Simulation summary

Al$_{5}$PtPd$_{2}$ (I4/mmm, tetragonal) | optPBE-vdW | lowest zone-center optical phonon frequency (negative if imaginary): 48.52 cm-1
Zr$_{5}$Ni$_{4}$Al (P4/m, tetragonal) | EAM (force field) | lowest zone-center optical phonon frequency (negative if imaginary): 84.04 cm-1
C6Cl2N2S4 (P21/c), at 8 GPa | r2SCAN+D3(BJ) | lowest zone-center optical phonon frequency (negative if imaginary): 46.14 cm-1
U$_{2}$CoC$_{2}$ (I4/mmm, tetragonal) | HSE06 hybrid DFT | lowest zone-center optical phonon frequency (negative if imaginary): 94.04 cm-1
TiTa$_{2}$C (Cmmm, orthorhombic) | SG4 | lowest zone-center optical phonon frequency (negative if imaginary): 110.7 cm-1
Y$_{2}$Cd$_{3}$Si$_{2}$ (C2/m, monoclinic) | GGA-PBEsol | lowest zone-center optical phonon frequency (negative if imaginary): 73.41 cm-1
Rh$_{2}$GaAs (Pmc2$_{1}$, orthorhombic) | GGA-PBEsol | lowest zone-center optical phonon frequency (negative if imaginary): 87.46 cm-1
KGaOS (Pmm2, orthorhombic) | SevenNet-0 (machine-learned potential) | lowest zone-center optical phonon frequency (negative if imaginary): 60.17 cm-1
LiHfRhGe (F-43m, cubic) | MACE-MPA-0 (machine-learned potential) | lowest zone-center optical phonon frequency (negative if imaginary): 167.9 cm-1
C10H14FeN4O12 (P-1), at 2 GPa | r2SCAN+rVV10 | lowest zone-center optical phonon frequency (negative if imaginary): 68.01 cm-1
Ti$_{2}$TaAl (P4/mmm, tetragonal) | EAM (force field) (remark: doubtful: it relaxed to a cell whose proportions differ from the given one's by over 8%) | lowest zone-center optical phonon frequency (negative if imaginary): 147.2 cm-1
monoclinic CBr4 (C2/c), at 2 GPa | r2SCAN+D3(BJ) | lowest zone-center optical phonon frequency (negative if imaginary): 18.79 cm-1
MgHg$_{4}$S$_{2}$Se$_{3}$ (Imm2, orthorhombic) | PET-MAD-S 1.6 (machine-learned potential) | lowest zone-center optical phonon frequency (negative if imaginary): 20.69 cm-1
Ba$_{2}$CaSb$_{2}$ (P-3m1, trigonal) | GGA-PBEsol | lowest zone-center optical phonon frequency (negative if imaginary): 57.29 cm-1
Ni$_{2}$CuIn (Pmmn, orthorhombic) | PET-OMat-S (machine-learned potential) | lowest zone-center optical phonon frequency (negative if imaginary): 87.41 cm-1
C$_{6}$H$_{3}$F$_{3}$ (C2/c, monoclinic), at 3 GPa | r2SCAN+D3(BJ) | lowest zone-center optical phonon frequency (negative if imaginary): 50.07 cm-1
V8Cr (I4/mmm) | MACE-MPA-0 (machine-learned potential) | lowest zone-center optical phonon frequency (negative if imaginary): 151.2 cm-1
SrCd2As2 (P-3m1) | SevenNet-0 (machine-learned potential) | lowest zone-center optical phonon frequency (negative if imaginary): 51.34 cm-1
C$_{28}$H$_{16}$S$_{2}$ (P2$_{1}$/c, monoclinic), at 6 GPa | r2SCAN+D3(BJ) | lowest zone-center optical phonon frequency (negative if imaginary): 38.97 cm-1
Mo$_{2}$Ga$_{2}$C (P6$_{3}$/mmc, hexagonal) | SevenNet-l3i5 (machine-learned potential) | lowest zone-center optical phonon frequency (negative if imaginary): 17.97 cm-1
C$_{2}$H$_{12}$F$_{6}$N$_{2}$Si (methylammonium hexafluorosilicate) (C2/c, monoclinic) | HSE06+D3(BJ) | lowest zone-center optical phonon frequency (negative if imaginary): 10.03 cm-1
Ru$_{3}$Cu$_{2}$ (R-3m, rhombohedral) | SevenNet-l3i5 (machine-learned potential) | lowest zone-center optical phonon frequency (negative if imaginary): 38.42 cm-1
ZrO2 (Pca21) | GGA-PBEsol | lowest zone-center optical phonon frequency (negative if imaginary): 124.4 cm-1 | average electronic part of the relative permittivity: 5.524 | directionally averaged long-wavelength refractive index: 2.350 [expt.: ZrO2 (phase not stated): electronic permittivity = 4.8 (from refractive index squared), refractive index = 2.1 (at 633 nm)]
SrMgAl$_{3}$ (I-4m2, tetragonal) | HISS | lowest zone-center optical phonon frequency (negative if imaginary): 121.2 cm-1
ZnGaSnSb$_{3}$ (Imm2, orthorhombic) | PET-OMAD-S (machine-learned potential) | lowest zone-center optical phonon frequency (negative if imaginary): 32.34 cm-1
FeGa$_{6}$Ge$_{2}$ (P-62m, hexagonal) | r2SCAN meta-GGA | lowest zone-center optical phonon frequency (negative if imaginary): 47.94 cm-1
ScSiSe$_{3}$ (R-3, rhombohedral) | PET-MAD-S 1.6+D3(BJ) (machine-learned potential) | lowest zone-center optical phonon frequency (negative if imaginary): 81.80 cm-1
Au$_{4}$Ga$_{3}$Pb$_{3}$ (P3m1, trigonal) | GGA-PBEsol | lowest zone-center optical phonon frequency (negative if imaginary): 20.56 cm-1
CdPbSSe (R3m, rhombohedral), constrained to the MgPbSSe lattice | GGA-PBEsol | lowest zone-center optical phonon frequency (negative if imaginary): 72.41 cm-1
ZrVS$_{2}$Se$_{2}$ (P-6m2, hexagonal) | rVV10 | lowest zone-center optical phonon frequency (negative if imaginary): 18.95 cm-1
WCr$_{4}$ (I4/m, tetragonal) | MACE-MPA-0 (machine-learned potential) | lowest zone-center optical phonon frequency (negative if imaginary): 140.7 cm-1
BeCu2SnTe4 (I-4) | PET-MAD-S 1.6 (machine-learned potential) | lowest zone-center optical phonon frequency (negative if imaginary): 58.37 cm-1